Calculated properties

According to r2SCAN, ZrTaSn in I4/mmm has a bulk elastic modulus of 138 GPa.

At the r2SCAN level, SrCaCu2P2 in P-3m1 shows a bulk elastic modulus of 76 GPa.

According to r²SCAN+rVV10, BaGaAlSe4 in P4/nbm has a bulk elastic modulus of 33 GPa.

According to r²SCAN+rVV10, Ba2MnScSe5 in Cmc2_1 has a bulk elastic modulus of 42 GPa.

At the r2SCAN level, Ca3Al4Sn2 in P-62m shows a bulk elastic modulus of 53 GPa.

According to r2SCAN, Hf5Si4 in P41212 has a bulk elastic modulus of 153 GPa.

According to r²SCAN+U, Sr8Mn3RuO16 in I4/mmm has a bulk elastic modulus of 133 GPa.

According to r2SCAN, Sc5HfPd6 in Immm has a bulk elastic modulus of 124 GPa.